First-principles data

Co2Ni2SiGe3 (Pm), -3% uniaxial strain along [010], other dimensions held
functional: DFT-LDA
computed band gap: 0.00 eV

GaIn3O6 (R3, No. 146)
functional: DFT (PBEsol)
computed band gap: 1.32 eV

griceite (lithium fluoride)
functional: PBEsol0
computed band gap: 12.10 eV
lab value: band gap = 13.7 eV (single crystal, optical absorption)

Li2TaVO6 (R3), on the lattice of Li2TaNbO6
functional: DFT-LDA
computed band gap: 2.38 eV

Al2Ir (P4/mmm, No. 123), +1.5% uniaxial deformation along [110]
functional: revTPSS
computed band gap: 0.00 eV

C3Ge2Si5 (I-4m2, No. 119), ε = +3.6% along [001], all other strain components zero
functional: DFT-LDA
computed band gap: 0.00 eV

MoSeTe (P-6m2, No. 187)
functional: GW (G0W0@PBE)
computed band gap: 0.91 eV

Ga4TeSeS2 (P3m1)
functional: rev-vdW-DF2
computed band gap: 0.15 eV